Computed values

Crystal; Space group; System; Theory; Remark; Result
HfZr4Ag; P4/mmm; -; PBEsol; -; average volume per atom 21.1 Å^3/atom
InGeCrF6; P3; +1.5% uniaxial strain along [11-20]; TASK; -; total magnetic moment per atom 0.33 μB per atom
CoAu₃; P4/mmm, tetragonal; -; r2SCAN; "not the ground state; doubtful"; average Fermi velocity 7.573 10⁵ m/s
Cu3In3SiSe8; P-4; -; PET-OMAD-S (machine-learned potential); -; lowest optical-branch frequency at the BZ center (negative for an imaginary mode) 48.73 cm-1